Simulation summary

Within r²SCAN, Pr₁₇Dy₆YO₃₆ (space group P1) is found to have an enthalpy of formation of -3.7 eV per atom.
LaBi₁₅O₂₄ (space group P1) was studied in r²SCANh, where its enthalpy of formation equals -1.4 eV per atom.
rutile HfO₂ (no spin) was studied in r²SCAN, where its enthalpy of formation equals -3.8 eV per atom. In experiments on HfO2 (phase not stated), the formation enthalpy is -273.6 kcal/mol, or -3.955 eV/atom (298.15 K, combustion calorimetry).
Within r²SCAN, Mn₂V₃O₈ (space group P6₃mc) is found to have an enthalpy of formation of -2.4 eV per atom.